Simulation summary

crystal & case & method & log10 k$_{fwd}$ (s⁻¹) at 200 °C & log10 k$_{fwd}$ (s⁻¹) at 300 °C & log10 k$_{fwd}$ (s⁻¹) at 400 °C & log10 of the site-normalized backward rate constant in s⁻¹ at unit coverages, 300 °C \\
\hline
elementary step Ru(PF$_{2}$)(PF$_{3}$)* + * → Ru(PF$_{2}$)* + PF$_{3}$* on Ru(0001) & - & harmonic transition-state theory on RPBE//rev-vdW-DF2 & 10.7 & 11.1 & 11.3 & 10.1 \\
reaction Mo(PhEt)* → Mo* + PhEt* on Mo(110) & PhEt: ethylbenzene & harmonic transition-state theory on RPBE//rev-vdW-DF2 & 8.0 & 8.8 & 9.5 & 7.4 \\